[PBEsol] potarite (PdHg): DOS near EF (about ±0.2 eV) = 0.267 states/eV per atom, ⟨vF⟩ = 10.03 10⁵ m/s
[PBEsol] NiCo4Ge2 [R-3m], +1.5% biaxial strain in the (0001) plane, other dimensions held: theoretical bandgap = 0.0 eV
[GAM] GeClBr [C2/m], at 4 GPa: hole effective mass (harmonic mean over directions) = 0.981 mₑ
[PET-OMAD-S (machine-learned potential)] Sc8Ge2N2Se3S [C2/m]: formation energy = -1.5 eV/atom
[LDA] B2 iron monosilicide, (111) plane strained biaxially by +1.5%, remaining dimensions unchanged (remark: doubtful: the k-mesh, or the interpolation on it, may be too coarse): DOS near EF (about ±0.2 eV) = 0.360 states/eV per atom, ⟨vF⟩ = 1.693 10⁵ m/s
[TM] tetragonal SrMg₆Al₂ [P4/mmm], +1.5% (001) biaxial strain (remark: doubtful): DOS near EF (about ±0.2 eV) = 0.372 states/eV per atom, strain energy per atom = 1.939 meV atom⁻¹
[HSE06] orthorhombic K₃TaSe₃Te [Cmc2₁]: theoretical bandgap = 2.6 eV
[PBEsol] monoclinic W₂Ta₂C₃ [C2/m]: bulk modulus K = 316 GPa
[GLLB-SC] triclinic Mo₂O₂ICl₇ [P1], under an applied pressure of 0.5 GPa: conduction-band effective mass = 1.65 mₑ
[rSCAN] tetragonal PdNi₂Si₂ [I4/mmm]: DOS near EF (about ±0.2 eV) = 0.586 states/eV per atom
[LDA] LaSH [P-6m2], at 6 GPa: hole effective mass (harmonic mean over directions) = 0.377 mₑ
[r²SCAN] rhombohedral LaInSeTe [R3m]: elastic modulus C13 = 18.51 GPa, elastic modulus C33 = 38.82 GPa, elastic modulus C44 = 17.97 GPa, isotropic Poisson ratio (VRH) = 0.261, polycrystalline P-wave velocity = 3.007 km/s, vt (polycrystal) = 1.711 km/s